Computed values

formula & symmetry & system & functional & remark & result \\
\hline
cerium iridium aluminum hydride CeIrAlH₂ & P6₃/mmc, no. 194 & substitutional fluorine impurity at the hydrogen site, 1 out of 12 & GGA-PBEsol & - & lattice constant a 4.306 Å; lattice constant c 8.405 Å; mean distance from the doped site to its nearest neighbour 1.859 Å; change in volume per atom 3.157 % \\
Ta2WVS8 & P3m1 & neutral V-on-Ta antisite (site 1 of 2), 36-atom cell & rVV10 & - & density of states within about 0.4 eV of the Fermi level 0.407 states/eV per atom; spin polarisation near the Fermi level -16.01 %; net spin moment of the cell 5.041 μB; largest spin moment on one atom 1.108 μB \\
Cu₂CdSiSe₄ & Pmn2₁, no. 31 & substitutional oxygen impurity at the selenium site (site 2 of 3), 1 out of 16 & r²SCAN & - & lattice constant a 7.980 Å; lattice constant b 6.868 Å; lattice constant c 6.523 Å; mean distance from the doped site to its 4 nearest neighbours 2.584 Å; change in volume per atom -0.307 % \\
Ir7Ga & Fm-3m & neutral Ir-on-Ga antisite, 32-atom cell, Ga-rich & optB88-vdW & doubtful: it includes the strain energy of another functional's geometry & formation energy 0.36 eV \\
Rb2ZrBr6 & - & (111) film, about 12 Å thick (on the ordered crystal's own axes), with Cs for the outermost Rb & HSE & - & calculated band gap 3.95 eV \\
silver copper tin antimonide Ag₁₁CuSn₃Sb & Pmm2, no. 25 & neutral interstitial silver, 32-atom supercell & DFT-LDA & - & density of states within about 0.4 eV of the Fermi level 0.254 states/eV per atom \\
TiTaAl intermetallic & - & (10-10) film, about 8 Å thick, with gallium in place of the outermost aluminum & GGA-PBEsol & - & mean distance to the nearest neighbour 2.604 Å; height between the outermost atoms 6.525 Å; distance from a replaced site to the nearest atom of the rest of the film 2.577 Å \\
zircon-type NdCrO₄ & - & (110) facet, d_slab = 5.1 Å & PBEsol+SOC & - & work function 4.53 eV \\
anti-bixbyite Mg₃N₂ & - & substitutional iron impurity at the magnesium site, 1 out of 24 & GGA-PBEsol & - & substitution energy 2.46 eV \\
MnCuGa & P-6m2 & (11-20) surface, 8.1 Å film & HSEsol & doubtful & work function 4.62 eV \\
titanium aluminum phosphide Ti₆Al₂P & P6̄2m, no. 189 & - & PBEsol+DMFT & - & largest lasting moment of a d shell in the paramagnet 0.175 μB; largest instantaneous moment of a d shell 1.665 μB; mass enhancement of the quasiparticles 1.222 \\
Zr₂PtPdAl₂ intermetallic & Amm2, no. 38 & - & GGA-PBEsol & - & volume 16.8 Å³ per atom \\
scandium iridium oxide Sc₃IrO & Cmcm, no. 63 & substitutional selenium impurity at the oxygen site, 1 out of 6 & GGA-PBEsol & - & substitution energy 4.52 eV \\
FeIr₂Pt intermetallic & I4̄m2, no. 119 & substitutional manganese impurity at the iron site, 1 out of 8 & r2SCAN+rVV10 & - & density of states within about 0.4 eV of the Fermi level 0.766 states/eV per atom; spin polarisation near the Fermi level -2.58 %; net spin moment of the cell 29.4 μB; largest spin moment on one atom 3.818 μB \\
lanthanum antimonide La₂Sb & P4/nmm, no. 129 & (101) facet, d_slab = 8.2 Å & rev-vdW-DF2 & - & work function 2.73 eV \\
Zr₆Co₄AgAu intermetallic & I4/mmm, no. 139 & - & GGA-PBEsol & - & calculated band gap 0.00 eV \\
SrGa4O7 & C2/c & - & r2SCAN+D4 & - & calculated widest gap near the Fermi level 3.211 eV; calculated gap between filled and empty levels 3.211 eV \\
AgGeAsO₅ & C2/c, no. 15 & neutral germanium-site vacancy, vs. pure elements, 32 atoms/cell & DFT-LDA & doubtful: it includes the strain energy of another functional's geometry & formation energy 7.44 eV \\
titanium sulfide TiS₃ & Cmcm, no. 63 & sheet, thickness of 3 layers & rVV10 & - & cleavage energy 0.40 J/m² \\
magnesium lead sulfide MgPb₃S₄ & R3̄m, no. 166 & neutral sulfur-site vacancy (next to 6 Pb), 32-atom supercell & HISS & - & calculated widest gap near the Fermi level 0.779 eV; calculated gap between filled and empty levels 0.779 eV \\
thallium zirconium bromide Tl₂ZrBr₆ & C2/m, no. 12 & substitutional lead impurity at the thallium site, 1 out of 8 & r2SCAN+rVV10 & doubtful: it includes the strain energy of another functional's geometry & substitution energy 1.46 eV \\
TiIn₃ intermetallic & I4/mmm, no. 139 & (100) facet, d_slab = 6.2 Å & PET-OMAD-S (machine-learned potential) & - & surface energy 1.08 J/m² \\
Fe₂Si₇GeAs₃P₅ & P1, no. 1 & - & HSE & doubtful: it includes the strain energy of another functional's geometry & energy of mixing from Fe2Si8As3P5 and Fe2Ge8As3P5 in the P1 structure 9.534 meV/atom \\
Ta2Pd4Au3 & C2/m & - & GGA-PBEsol & - & lowest optical phonon at the zone centre (negative if imaginary) 77.41 cm⁻¹ \\